compound  space group  case  method  result
Au3BiSe4  C2/m  -  MS-B86bl  density of states within about 0.2 eV of the Fermi level 0.252 states/eV per atom
Ti2Ta2Nb2C3  C2/m  -  r2SCAN meta-GGA  lattice constant a 10.93 Å; lattice constant b 3.128 Å; lattice constant c 7.498 Å; density 9.151 g/cm³; mean distance to the nearest neighbour 2.147 Å; β of the conventional cell 105.9 °
Pt₅Ni₇  Pmmm  -  EV93  density of states within about 0.4 eV of the Fermi level 1.337 states/eV per atom; spin polarisation near the Fermi level -55.09 %; largest spin moment on one atom 0.813 μB
Ag₃AsS₄ (silver thioarsenate)  Pmn2₁  1.5 GPa  HSE06 hybrid DFT  longest distance from As to its first shell of neighbours 2.181 Å; change in volume -2.891 %